Simulation summary

According to PET-OMat-S (machine-learned potential), antiperovskite La3InN (Pm-3m) (+1.5% biaxial strain in the (001) plane) has a lowest zone-centre optic mode frequency (negative when imaginary) of 75.49 cm⁻¹.